First-principles data

formula  space group  functional  spin polarisation at Fermi level [%]
Cs$_{2}$Cu$_{2}$O$_{6}$Pu  R$\bar{3}$m  r2SCAN  100
BaInSr  C2/m  r2SCAN  -81
CoCsO$_{8}$Ru$_{2}$  R$\bar{3}$  r²SCAN+U  -100
Ag$_{2}$Cl$_{8}$NiSr  P2/m  r²SCAN+U+rVV10  100